DFT results

Hf1 N2 Ti1 (P4/mmm, tetragonal), (110) slab, 6.6 Å film / PBE (remark: doubtful: it includes the strain energy of another functional's geometry) / surface energy γ 1.31 J/m2
HfZrTiGeO8 (I-4) / r2SCAN (remark: doubtful: it includes the strain energy of another functional's geometry) / mixing energy relative to HfZrTi2O8 and HfZrGe2O8 in the I-4 structure -7.364 meV per atom
Al1 As3 Ga2 (Imm2, orthorhombic), (010) slab, 12.2 Å film / PBE / EA 4.11 eV
mohite (dicopper tin trisulfide), (010) slab, 11.6 Å film / r2SCAN / average nearest-neighbor distance 2.291 Å / separation of the film's two opposite outermost atomic planes 9.926 Å / minimum distance between any two atoms 2.206 Å